CoRh4Al5 (P4/m), at 20 GPa by GGA-PBE → electronic DOS in a window of about ±0.2 eV centered on the Fermi energy 0.254 states/eV per atom
MnCoAgSn (F-43m), +1.6% uniaxial strain along [111] by GGA-PBEsol → electronic DOS in a window of about ±0.2 eV centered on the Fermi energy 0.785 states/eV per atom, Fermi velocity averaged over the Fermi surface 3.794 10⁵ m/s, spin polarization near the Fermi level -37.69 %, largest atomic spin magnetic moment 3.453 μ_B
YGaPb (P-62m, #189) by WC (remark: doubtful) → electronic DOS in a window of about ±0.2 eV centered on the Fermi energy 0.523 states/eV per atom
Ti4C3 (R-3m, #166), (10-10) plane strained biaxially by +1.5% by LDA → electronic DOS in a window of about ±0.2 eV centered on the Fermi energy 0.745 states/eV per atom
TiFe3O6 (R3) by r²SCAN → electronic DOS in a window of about ±0.2 eV centered on the Fermi energy 0.367 states/eV per atom, spin polarization near the Fermi level -28.82 %, largest atomic spin magnetic moment 3.945 μ_B
ordered Ti0.5Zr0.5N (P4/mmm, #123) by rev-vdW-DF2 → electronic DOS in a window of about ±0.2 eV centered on the Fermi energy 0.415 states/eV per atom, Fermi velocity averaged over the Fermi surface 7.308 10⁵ m/s
IrNiGe2 (Pmn21), +1% biaxial strain in the (001) plane by GGA-PBE (remark: doubtful) → electronic DOS in a window of about ±0.2 eV centered on the Fermi energy 0.211 states/eV per atom
ZrTi2N3 (Immm, #71), uniaxially strained by -3% along [010], zero transverse strain by optB88-vdW → electronic DOS in a window of about ±0.2 eV centered on the Fermi energy 0.409 states/eV per atom, elastic strain energy 17.77 meV atom⁻¹, uniaxial stress (+ tensile, − compressive) -18.84 GPa